HSE06 gives a neutral vacant La site (8-fold site) in La3InSn3 (P-1, triclinic) (supercell size: 28 atoms) a DOS within ~0.4 eV of E_F of 0.489 states/eV per atom.
Measurements on the (001) surface of Al (Fm-3m) find a work function of 4.41 eV (fcc, (001) face). LDA gives the (001) fcc aluminium surface (8.0 Å slab) a work function of 4.44 eV.
r2SCAN-L gives InAu2Sb (P-6m2, hexagonal) a DOS within ~0.4 eV of E_F of 0.366 states/eV per atom.
sX-LDA gives the (11-20) MgPb2SSe2 surface (P3m1, trigonal) (4.1 Å slab) a calculated band gap E_g of 2.55 eV.
PBEsol gives a neutral vacant Pd site (site 1 of 3) in CaPd6Cu6 (C2/m, monoclinic) (supercell size: 26 atoms) a DOS within ~0.4 eV of E_F of 0.401 states/eV per atom.
r2SCAN+rVV10 gives substitutional Pt on the Ta site in TaS2 (tantalum disulphide) (R-3m, rhombohedral) (dopant: Pt, 25%) a cell parameter a of 3.410 Å, a lattice constant c of 35.41 Å, a mean distance between the dopant and its 6 nearest neighbours of 2.364 Å and a relative change in volume per atom of 0.691 %.
r²SCAN predicts that substitutional Ga on the Al site (site 5 of 5) in Nb2MoAl9 (C2/m, monoclinic) (1/27 substitution) (remark: doubtful: the cells may differ in a second way, such as a distortion that only some of them made, so their differences needn't come from the stated change) has a DOS within ~0.4 eV of E_F of 0.225 states/eV per atom, a total magnetic moment per cell of 0.000 Bohr magnetons and a highest spin magnetic moment among all atomic sites of 0.000 Bohr magnetons.
PBEsol predicts that PdCoSb4 (P21/c, monoclinic) has a volume of 21.0 Å^3/atom.
r²SCAN gives substitutional Nb on the Co site in L12 VCo3 (dopant: Nb, 4.17%) a DOS within ~0.4 eV of E_F of 0.879 states/eV per atom.
r2SCAN+rVV10 predicts that a neutral Fe-on-Ga antisite in Fe3Ga (Pm-3n, cubic) (Ga-rich limit, 32-atom supercell) has an energy of formation of 0.62 eV.
HISS gives the (010) surface of Mg3Se2Te (Cc) (13.0 Å film) a calculated minimum direct band gap of 3.789 eV.
LAK gives a neutral Se interstitial in BaAl4Se7 (Pc) (24-atom cell) a calculated maximum bandgap in the neighbourhood of the Fermi energy of 2.403 eV and a calculated occupied-unoccupied gap of 2.403 eV.
HSE06 predicts that the (100) TiMo2Al2 surface (P4/mbm, tetragonal) (6.7 Å slab) has a work function of 4.12 eV.
MACE-MPA-0 (machine-learned potential) gives Sn substituting for Si in Mn5Si3 (P63/mcm) (1 in 12) a substitutional energy of 2.49 eV.
r²SCAN gives substitutional S on the Te site in PdTeI (P42/mmc, tetragonal) (1/8 substitution) a cell parameter a of 7.941 Å, a lattice constant c of 5.661 Å, a mean distance between the dopant and its 4 nearest neighbours of 2.612 Å and a relative change in volume per atom of -1.606 %.
PBEsol predicts that substitutional N on the O site (site 1 of 9) in TiO (titanium(II) oxide) (Pm, monoclinic) (1/18 substitution) has a substitutional energy of 1.66 eV.